Computed values

We ran DFT (r2SCAN) on molybdenum cobalt silicide (Mo4Co3Si5) (Amm2) and found that its K0 is 265 GPa.